DFT results

| compound | case | method | remark | result |
|---|---|---|---|---|
| Si(100)-(2×1), with one H on each dimer atom | etch step (*Si)2(*SiH)Si(OH) + H2O(g) → (*Si)(*SiH)Si(OH)2 + *SiH (H2O breaking the Si-Si back bond), 1.18 nm² cell | transition-state theory on rev-vdW-DF2//r²SCAN+rVV10 | r2SCAN+rVV10 missed its lab check on barriers | base-10 logarithm of the reaction rate in s⁻¹ per unoccupied site, starting from the gaseous reactant at 1 Torr and 25 °C -16.6; base-10 logarithm of the reaction rate in s⁻¹ per unoccupied site, starting from the gaseous reactant at 1 Torr and 250 °C -8.8; base-10 logarithm of the reaction rate in s⁻¹ per unoccupied site, starting from the gaseous reactant at 1 Torr and 600 °C -4.5; decadic logarithm of the barrier-crossing rate constant in s⁻¹ from the adsorbed state at 25 °C -13.8; decadic logarithm of the barrier-crossing rate constant in s⁻¹ from the adsorbed state at 250 °C -3.1; decadic logarithm of the barrier-crossing rate constant in s⁻¹ from the adsorbed state at 600 °C 2.5 |
| OH-terminated SiO2(101) (α-cristobalite, single silanols, 4.9 OH nm⁻²) | etch step (*O)2SnF2 + HF(g) → (*O)SnF3···*OH (HF adding across the Sn-O back bond; once the site has reacted with 1 HF; Sn in place of the reacting Si atom; the site also has a dative bond to *OH), 1.63 nm² cell | transition-state theory on rev-vdW-DF2//r²SCAN+rVV10 | r2SCAN+rVV10 missed its lab check on barriers | base-10 logarithm of the reaction rate in s⁻¹ per unoccupied site, starting from the gaseous reactant at 1 Torr and 600 °C 4.3; decadic logarithm of the barrier-crossing rate constant in s⁻¹ from the adsorbed state at 25 °C 10.4; decadic logarithm of the barrier-crossing rate constant in s⁻¹ from the adsorbed state at 250 °C 11.3; decadic logarithm of the barrier-crossing rate constant in s⁻¹ from the adsorbed state at 600 °C 11.9 |